Computed values

Formula, System, Method, Remark, "Chlorine-molybdenum distance in the transition-state geometry, for the bond that forms [angstrom]", "Carbon-oxygen distance in the transition-state geometry, for the bond that forms [angstrom]", C-Cl separation at the saddle point (bond broken in the reaction) [angstrom], Lower bound on the imaginary-mode wavenumber of the transition state [cm⁻¹]
clean (010) facet of α-MoO3, "ligand transfer O* + CH3COCl → O-CO(CH3)* + Cl*, which hands Cl to a top Mo atom (originally bonded to 6 O), A = 1.29 nm² per surface cell", r²SCAN+rVV10, the slab may be too thin, 2.67, 1.91, 2.35, 259